Computed values

Compound  System  Theory  Result
antipolar orthorhombic (Pbca) HfO2 with Ce on 12.5% of the cation sites, with the dopants filling adjacent cation planes in turn, normal to the polar phase's b axis  stress-free, Hf28Ce4O64 cell  r2SCAN+rVV10  average AIM (Bader) charge of Ce 2.41 e; average AIM (Bader) charge of Hf 2.73 e; average AIM (Bader) charge of O -1.34 e
polar orthorhombic Hf₀.₅Zr₀.₅O₂ with Ce substituting for 6.25% of the cations  in-plane lattice fixed to the polar phase's (111) plane at -2% biaxial strain, most stable orientation of this phase, one Hf₁₅Zr₁₅Ce₂O₆₄ special quasirandom structure  r2SCAN+rVV10  average AIM (Bader) charge of Ce 2.41 e; average AIM (Bader) charge of Hf 2.73 e; average AIM (Bader) charge of Zr 2.69 e; average AIM (Bader) charge of O -1.34 e
tetragonal (P42/nmc) ZrO2 with Ce on 12.5% of the cation sites, with the dopants filling adjacent cation planes in turn, normal to the polar phase's a axis  stress-free, Zr28Ce4O64 cell  r2SCAN+rVV10  average AIM (Bader) charge of Ce 2.40 e; average AIM (Bader) charge of Zr 2.70 e; average AIM (Bader) charge of O -1.33 e
polar orthorhombic Hf₀.₅Zr₀.₅O₂ with Ce substituting for 12.5% of the cations  unstressed, disorder represented by a single Hf₁₄Zr₁₄Ce₄O₆₄ quasirandom cell  r2SCAN+rVV10  average AIM (Bader) charge of Ce 2.41 e; average AIM (Bader) charge of Hf 2.73 e; average AIM (Bader) charge of Zr 2.69 e; average AIM (Bader) charge of O -1.34 e
HfO₂ + 6.25 at.% Ce (cation basis), orthorhombic Pbca, antipolar  in-plane lattice fixed to the polar phase's (001) plane at 0% biaxial strain, most stable orientation of this phase, one Hf₃₀Ce₂O₆₄ special quasirandom structure  r2SCAN+rVV10  average AIM (Bader) charge of Ce 2.41 e; average AIM (Bader) charge of Hf 2.73 e; average AIM (Bader) charge of O -1.35 e
antipolar orthorhombic (Pbca) ZrO2 with Ce on 6.25% of the cation sites  clamped to the polar phase's (111) plane at -2% biaxial strain, in its own lowest orientation, one quasi-random Zr30Ce2O64 cell  r2SCAN+rVV10  average AIM (Bader) charge of Ce 2.41 e; average AIM (Bader) charge of Zr 2.69 e; average AIM (Bader) charge of O -1.33 e